r²SCAN with half a core hole run on amorphous InGaZnO4 (cooled at 3 K/ps), O atom (neighbours Ga at 1.87 Å (which has 4 O), Ga at 1.91 Å (5 O), Zn at 2.15 Å (4 O), Zn at 2.24 Å (3 O); 3.17 Å from the defect) at an O vacancy (charge 0; the missing O was bonded to 1 Ga and 3 Zn; nearest metals Ga at 1.6 Å, Zn at 1.8 Å, Zn at 1.8 Å, Zn at 3.1 Å and Ga at 3.4 Å), 1 eV broadening, energy scale calibrated to ZnO's measured peak (remark: such values missed their lab check; a learned potential made the glass) finished: oxygen K-edge XAS onset (0.25 Mb cross-section threshold) = 532.88 eV, centre of gravity of the oxygen K-edge X-ray absorption spectrum over 528–548 eV = 538.71 eV, energy of the 1st of 3 peaks in the oxygen K-edge X-ray absorption spectrum = 535.6 eV, energy of the 2nd of 3 maxima in the oxygen K-edge X-ray absorption spectrum = 537.5 eV, position of the 3rd of 3 oxygen K-edge X-ray absorption peaks = 543.6 eV